First-principles data

According to HSE06 hybrid DFT, Na₂Li₂ZrS₃O (Cm, no. 8) has a mean nearest-neighbour (NN) distance of oxygen for a coordination number of 3 of 2.036 angstrom and a mean nearest-neighbour (NN) distance of sulfur for a coordination number of 3 of 2.452 angstrom.
At the HSE06 hybrid DFT level, Na2Li2ZrO4 (C2/m) shows a mean nearest-neighbour (NN) distance of oxygen for a coordination number of 3 of 2.022 angstrom.
At the r2SCAN+rVV10 level, Mn2CoS2O4 (Cm) shows a mean nearest-neighbour (NN) distance of oxygen for a coordination number of 3 of 1.892 angstrom and a mean nearest-neighbour (NN) distance of sulfur for a coordination number of 3 of 2.312 angstrom.